compound; case; method; remark; ¹⁷O quadrupole coupling C_Q (eQV_zz/h) [MHz]
InGaZnO4 (amorphous, low density, 5.24 g/cm³); O atom (bonded to 4 In at 2.10 to 2.36 Å), defect-free, melt-quenched sample 2; HSE06 on r2SCAN geometries; "such values missed their lab check; a learned potential made the glass"; 3.25